Formula  Space group  Functional  Result
In$_5$HgBr$_6$  C2/m  r2SCAN+rVV10 shifted to the HSE06 gap  refractive index at long wavelengths 3.52; electronic permittivity 12.4; refractive index at 589 nm 2.78; birefringence at long wavelengths 1.680; birefringence at 589 nm 1.028; onset of direct absorption at 1 per μm 0.66 eV
MnZn$_2$Tl$_3$F$_9$  P$\bar{3}$m1  r2SCAN+U shifted to the HSE06 gap  refractive index at long wavelengths 1.80; electronic permittivity 3.22; refractive index at 589 nm 1.83; birefringence at long wavelengths 0.000; birefringence at 589 nm 0.000; Abbe number 37
Ba$_7$SnB$_6$O$_{18}$  R$\bar{3}$  r2SCAN shifted to the HSE06 gap  refractive index at long wavelengths 1.74; electronic permittivity 3.02; refractive index at 589 nm 1.76; birefringence at long wavelengths 0.003; birefringence at 589 nm 0.003; Abbe number 56
Ba3Sb2O6  P-1  r2SCAN shifted to the HSE06 gap  refractive index at long wavelengths 1.97; electronic permittivity 3.87; refractive index at 589 nm 2.03; birefringence at long wavelengths 0.060; birefringence at 589 nm 0.077; Abbe number 21
TmPr$_2$Tl$_3$Te$_6$  C2/m  r2SCAN+rVV10 shifted to the HSE06 gap  refractive index at long wavelengths 3.02; electronic permittivity 9.10; refractive index at 589 nm 3.60; birefringence at long wavelengths 0.024; birefringence at 589 nm 0.023; onset of direct absorption at 1 per μm 2.16 eV
Na5I4Cl  I4/mmm  r2SCAN shifted to the HSE06 gap + SOC  refractive index at long wavelengths 1.80; electronic permittivity 3.25; refractive index at 589 nm 1.85; birefringence at long wavelengths 0.003; birefringence at 589 nm 0.003; Abbe number 26
SnAl$_2$Na$_2$S$_6$  C2/m  r2SCAN shifted to the HSE06 gap  refractive index at long wavelengths 2.29; electronic permittivity 5.26; refractive index at 589 nm 2.40; birefringence at long wavelengths 0.161; birefringence at 589 nm 0.201; Abbe number 16
ErTbNCl$_3$  C2/m  r2SCAN+rVV10 shifted to the HSE06 gap  refractive index at long wavelengths 2.00; electronic permittivity 3.98; refractive index at 589 nm 2.05; birefringence at long wavelengths 0.059; birefringence at 589 nm 0.067; Abbe number 28
K3SrPu2O9  Cm  r2SCAN shifted to the HSE06 gap  refractive index at long wavelengths 2.07; electronic permittivity 4.27; refractive index at 589 nm 2.17; birefringence at long wavelengths 0.061; birefringence at 589 nm 0.080; onset of direct absorption at 1 per μm 2.60 eV
RuC$_4$O$_4$I$_2$  C2/c  r2SCAN+rVV10 shifted to the HSE06 gap  refractive index at long wavelengths 1.97; electronic permittivity 3.88; refractive index at 589 nm 2.06; birefringence at long wavelengths 0.187; birefringence at 589 nm 0.261; Abbe number 13
TaCoSrO$_5$  C2/c  r2SCAN+U shifted to the HSE06 gap  refractive index at long wavelengths 2.07; electronic permittivity 4.28; refractive index at 589 nm 2.16; birefringence at long wavelengths 0.090; birefringence at 589 nm 0.111; Abbe number 14
ScLiNaF$_5$  C2/c  r2SCAN shifted to the HSE06 gap  refractive index at long wavelengths 1.40; electronic permittivity 1.96; refractive index at 589 nm 1.41; birefringence at long wavelengths 0.028; birefringence at 589 nm 0.029; Abbe number 84
SnAuBiTe$_3$  P2$_1$/m  r2SCAN shifted to the HSE06 gap + SOC  refractive index at long wavelengths 5.27; electronic permittivity 27.8; refractive index at 589 nm 4.47; birefringence at long wavelengths 1.320; birefringence at 589 nm 1.248; onset of direct absorption at 1 per μm 0.87 eV
Co$_2$PbCs$_3$F$_9$  P$\bar{3}$m1  r2SCAN+U shifted to the HSE06 gap  refractive index at long wavelengths 1.64; electronic permittivity 2.69; refractive index at 589 nm 1.66; birefringence at long wavelengths 0.001; birefringence at 589 nm 0.001; Abbe number 53
Na$_3$KF$_4$  Cmmm  r2SCAN shifted to the HSE06 gap  refractive index at long wavelengths 1.36; electronic permittivity 1.84; refractive index at 589 nm 1.36; birefringence at long wavelengths 0.001; birefringence at 589 nm 0.001; Abbe number 99
Cu$_2$Mg$_2$Sr$_3$Sb$_4$  P$\bar{3}$m1  r2SCAN+rVV10 shifted to the HSE06 gap  refractive index at long wavelengths 3.15; electronic permittivity 9.92; refractive index at 589 nm 3.91; birefringence at long wavelengths 0.227; birefringence at 589 nm 0.406; onset of direct absorption at 1 per μm 1.71 eV